Calculated properties

DFT (PBEsol) gives the aluminum indium antimonide AlIn₂Sb₃ [Imm2] an electronic density of states near the Fermi level (within about 0.4 eV) of 0.349 states/eV per atom.
DFT (r2SCAN) predicts that FeSn₂ intermetallic [Fddd] (remark: doubtful: the average over energy may be far from the value at the Fermi level itself, and can even change the other way) has an electronic density of states near the Fermi level (within about 0.4 eV) of 0.478 states/eV per atom.
r2SCAN+SOC predicts that MgMnSe2 [P4/mmm] (at 10 GPa) (remark: not the ground state) has an electronic density of states near the Fermi level (within about 0.4 eV) of 0.173 states/eV per atom, a largest single-site spin moment (m_max) of 4.308 μB and a largest magnitude of the atomic orbital moment μL of 0.009 μB.
DFT (r2SCAN) predicts that Au₂SnBi intermetallic [Cm] (remark: doubtful) has an electronic density of states near the Fermi level (within about 0.4 eV) of 0.370 states/eV per atom.
DFT (r2SCAN) gives Sc4Bi3Se [Pm-3m] (Immm order with 50% unlike pairs) an electronic density of states near the Fermi level (within about 0.4 eV) of 0.393 states/eV per atom and a ΔE vs. Cmmm order of 12.89 meV atom⁻¹.
hybrid DFT (HSE06) gives BaBiO3 [Pm-3m] (remark: doubtful: the cells may differ in a second way, such as a distortion that only some of them made, so their differences needn't come from the stated change) an electronic density of states near the Fermi level (within about 0.4 eV) of 0.129 states/eV per atom.
HSEsol+SOC gives HfZr3Pb2As2 [P-3m1] (P-3m1 order with 17% unlike pairs) an electronic density of states near the Fermi level (within about 0.4 eV) of 0.598 states/eV per atom.
DFT (r2SCAN) predicts that RuIr₂Co intermetallic [Pmmm] (spins parallel) has an electronic density of states near the Fermi level (within about 0.4 eV) of 0.952 states/eV per atom, a spin polarization around the Fermi energy of -20.97 % and a largest single-site spin moment (m_max) of 1.879 μB.
DFT (r2SCAN) predicts that Mo₁₆AgAu intermetallic [C2/m] (+0.8% uniaxial strain along [100]) has an electronic density of states near the Fermi level (within about 0.4 eV) of 0.817 states/eV per atom, an E(ε) − E(0) of 0.412 meV atom⁻¹ and a σ (uniaxial, tension positive) of 1.094 GPa.
GAM gives the cobalt iridium fluoride CoIrF₆ [R3̄] an electronic density of states near the Fermi level (within about 0.4 eV) of 0.691 states/eV per atom, a spin polarization around the Fermi energy of -82.21 % and a largest single-site spin moment (m_max) of 2.839 μB.
DFT (PBEsol) gives Cd₃InTa₂Pd₁₈ intermetallic [I4mm] an electronic density of states near the Fermi level (within about 0.4 eV) of 0.661 states/eV per atom.
r2SCAN+D3(BJ) gives Hf₂Zr₂S₅Te₃ [Pm] (-1.2% uniaxial strain along [001]) an electronic density of states near the Fermi level (within about 0.4 eV) of 0.146 states/eV per atom, an E(ε) − E(0) of 1.332 meV atom⁻¹ and a σ (uniaxial, tension positive) of -1.274 GPa.